Simulation summary

monoclinic NiVO$_{4}$ in No. 13, 3 GPa by r²SCAN → mean density of states in a window of roughly ±0.4 eV centred on E$_{F}$ 0.292 states/eV per atom, DOS spin polarization near E$_{F}$ 82.48 %, largest local magnetic moment (spin contribution) 0.904 Bohr magnetons
tetragonal strontium peroxide in No. 139, 3 GPa by MVS → calculated smallest valence-to-conduction band gap at the same k-point 3.388 eV